Calculated properties

## Ge monovacancy in the vicinity of the Si0.5Ge0.5(001)/SiO2 interface with Si0.5Ge0.5 epitaxially strained to Si, z = 6.4 Å into Si0.5Ge0.5, with z = 0 at interface 1, site surrounded by 2 Ge and 2 Si nearest neighbours
DFT-HSE06 results
remark: one site in one model; shallow levels aren't counted; a nearby site is lower; a lower state of another sort isn't counted
charge state with minimum formation energy at the Si0.5Ge0.5 VBM: 0.00 e
stable charge state at the CBM of Si0.5Ge0.5: -2 e